First-principles data

ZnRh3La2P4 in P-4m2; r2SCAN; lanthanum 5d occupation number per atom: 2.3; normalized first moment of the occupied La 5d projected density of states about EF: -3.19 eV; lanthanum 4f occupation number per atom: 0.2; normalized first moment of the occupied La 4f projected density of states about EF: -2.04 eV; rhodium 4d occupation number per atom: 8.3; normalized first moment of the occupied Rh 4d projected density of states about EF: -3.13 eV